DFT results

## chromium indium phosphide (Cr₆InP) (space group #200)
HSEsol results
average volume per atom: 11.9 Å^3/atom

## tetragonal U₃Si, under biaxial strain of +0.8% in the (100) plane
HSE06 hybrid DFT results
theoretical bandgap energy: 0.00 eV
expt.: unstrained U3Si (I4/mcm): band gap 0 eV (metallic, no gap)

## cesium tantalum chloride (CsTaCl₆) (space group #148)
WC results
effective mass of electrons: 0.91 mₑ

## Cu₂RhCo₄Ni intermetallic (space group #123)
vdW-DF-C09 results
magnetic moment per atom: 1.01 μ_B/atom